ordered Sr0.5Ca0.5RhGe (#99), point defect Cd(Ca), site fraction 1/4; MS0; density of states within about 0.4 eV of the Fermi level: 0.462 states/eV per atom
LaTi2Zn9 intermetallic (#12), neutral point defect v(Ti), supercell size: 36 atoms; WC; density of states within about 0.4 eV of the Fermi level: 0.544 states/eV per atom; spin polarisation near the Fermi level: -3.45 %; net spin moment of the cell: 5.791 μB; largest spin moment on one atom: 1.067 μB